According to transition-state theory on ωB97M-V//r2SCAN+rVV10, the reaction O-MoCl4* + H2O → O-MoCl3(OH)* + HCl (co-reactant's ligand exchange; following O-H* + MoCl5 → O-MoCl4* + HCl; the grafted Mo is bonded to two O of the surface) on hydroxylated monoclinic HfO2(-111), with 2.3 terminal OH and 2.3 bridging OH per nm² (1.31 nm² cell) (remark: r2SCAN+rVV10 missed its lab check on barriers; a higher saddle may lie on the way; the barrier may be largely the molecule's release from another site) has a log10 of the rate of crossing the barrier in s⁻¹ (from the gas at 1 Torr, per free site, 300 °C) of -5.2, a log10 of the rate of crossing the barrier in s⁻¹ (from the gas at 1 Torr, per free site, 400 °C) of -4.1, a log10 of the rate constant of crossing the barrier in s⁻¹ (from the adsorbed state, 100 °C) of -14.8, a log10 of the rate constant of crossing the barrier in s⁻¹ (from the adsorbed state, 200 °C) of -8.9, a log10 of the rate constant of crossing the barrier in s⁻¹ (from the adsorbed state, 300 °C) of -5.1 and a log10 of the rate constant of crossing the barrier in s⁻¹ (from the adsorbed state, 400 °C) of -2.4.

According to transition-state theory on ωB97M-V//r2SCAN+rVV10, the reaction O-AlEt2* + H2O → O-AlEt(OH)* + C2H6 (co-reactant's ligand exchange; following O-H* + AlEt3 → O-AlEt2* + C2H6; the grafted Al is bonded to one O and one OH of the surface) on α-cristobalite SiO2(101) with 4.9 single silanols per nm² (1.63 nm² cell) (remark: r2SCAN+rVV10 missed its lab check on barriers) has a log10 of the rate of crossing the barrier in s⁻¹ (from the gas at 1 Torr, per free site, 200 °C) of 2.0, a log10 of the rate of crossing the barrier in s⁻¹ (from the gas at 1 Torr, per free site, 300 °C) of 1.9, a log10 of the rate of crossing the barrier in s⁻¹ (from the gas at 1 Torr, per free site, 400 °C) of 1.8, a log10 of the rate constant of crossing the barrier in s⁻¹ (from the adsorbed state, 100 °C) of 1.4, a log10 of the rate constant of crossing the barrier in s⁻¹ (from the adsorbed state, 200 °C) of 3.6 and a log10 of the rate constant of crossing the barrier in s⁻¹ (from the adsorbed state, 300 °C) of 5.1.

According to transition-state theory on r2SCAN+rVV10, the etch step (*Si)2(*SiCl)Si• + IF5(g) → (*Si)2(*SiCl)SiF + IF4(g) (the dangling bond taking F from IF5) on Si(100)-(2×1):Cl with one Cl on each dimer atom (surface area of 1.18 nm² per cell) (remark: this method missed its lab check on barriers; semilocal DFT tends to lower or remove radicals' barriers) has a log10 of the rate of crossing the barrier in s⁻¹ (from the gas at 1 Torr, per free site, 250 °C) of 3.6 and a log10 of the rate of crossing the barrier in s⁻¹ (from the gas at 1 Torr, per free site, 600 °C) of 3.3.

At the transition-state theory on rev-vdW-DF2//r2SCAN+rVV10 level, the ligand transfer F* + HBr → Br* + HF, which hands Br to a top Al atom (originally bonded to 3 O and 3 F) on fluorinated α-Al2O3(0001), with 15.3 F per nm² (1.37 nm² cell) (remark: r2SCAN+rVV10 missed its lab check on barriers; a lower path may exist) shows a log10 of the rate of crossing the barrier in s⁻¹ (from the gas at 1 Torr, per free site, 150 °C) of -37.5, a log10 of the rate of crossing the barrier in s⁻¹ (from the gas at 1 Torr, per free site, 250 °C) of -29.7, a log10 of the rate of crossing the barrier in s⁻¹ (from the gas at 1 Torr, per free site, 350 °C) of -24.5 and a log10 of the rate constant of crossing the barrier in s⁻¹ (from the adsorbed state, 150 °C) of -29.8.